Task: estimate the DD-PBE0 on HSE06 geometries result for Os on In's site in bixbyite In2O3 (Ia-3) (charge +3, spin 1, on the In site with 6 O at a mean 2.19 Å, about C2 symmetry, nucleus: In with 6 O at 2.13 to 2.41 Å, 3.43 Å from the atom with the most spin, mean of 2 alike).
Answer: indium-115 quadrupole coupling constant eQV_zz/h 204 MHz and Voronoi atomic spin population ρ 0.007 electrons